DFT results

According to r²SCAN, CuAu6 (P4/mmm) has a shear modulus of 19.3 GPa, a Young's modulus of 55.2 GPa, a Poisson ratio of 0.43, a density of 16.4 g/cm³, a hydrostatic bulk modulus of 137 GPa and a universal anisotropy index of 15.
At the r²SCAN level, Co4ZnSi3 (R3) shows a site moments (Si) of -0.03 μB.
According to r²SCAN, RbC2O2 (C2/m) has an elastic constant (C46) of -4.4 GPa.
According to r²SCAN+rVV10, CdInF3 (C2/m) has an energy above hull of 56 meV/atom, a cohesive energy of 3.55 eV/atom and a density of 5.78 g/cm³.
According to r²SCAN+rVV10, C12H8Br2CuN4Se2 (P-1) has an electrons per atom (filled shells, Cu 3d) of 9.4, a band centre from the valence band top (filled shells, Cu 3d) of -2.39 eV, an electrons per atom (filled shells, C 2p) of 2.8, a band centre from the valence band top (filled shells, C 2p) of -5.11 eV, an electrons per atom (filled shells, N 2p) of 3.6 and a band centre from the valence band top (filled shells, N 2p) of -4.38 eV.
At the r²SCAN level, BaNi5Ge2 (Immm) shows an interband ε2 (3 eV) of 9.3 and an interband ε2 (5 eV) of 5.4.
According to r²SCAN, BaIrGe2 (Cmcm) has a width of hyperbolic range of 0.00 eV and a mean interband ε2 from 800 to 2500 nm of 28.
At the r²SCAN level, Zr2NiPdAu2In2 (P-4m2) shows a shear modulus of 27.4 GPa, a Young's modulus of 77.3 GPa, a Poisson ratio of 0.41, a density of 11.2 g/cm³, a hydrostatic bulk modulus of 145 GPa and a universal anisotropy index of 4.0.
According to r²SCAN+rVV10, MoH5C9O3F3 (P1) has a mean Bader charge (Mo) of 1.50 e, a mean Bader charge (H) of 0.12 e, a mean Bader charge (C) of 0.39 e, a mean Bader charge (O) of -1.19 e and a mean Bader charge (F) of -0.69 e.
According to r²SCAN+rVV10, KInSe (Cmcm) has a nearest neighbours (In–Se) of 2.74 Å and a nearest neighbours (K–Se) of 3.31 Å.
At the r²SCAN level, BaMg5Si2 (Immm) shows a shear modulus of 37.4 GPa, a Young's modulus of 88.3 GPa, a Poisson ratio of 0.18, a density of 2.74 g/cm³, a hydrostatic bulk modulus of 45.9 GPa and a universal anisotropy index of 0.14.
At the r²SCAN+U+rVV10 level, Cr3TeI6Cl (P3m1) shows a sizes of spin moments (with spin-orbit coupling, Cr) of 3.21 μB and a sizes of spin moments (with spin-orbit coupling, Te) of 0.36 μB.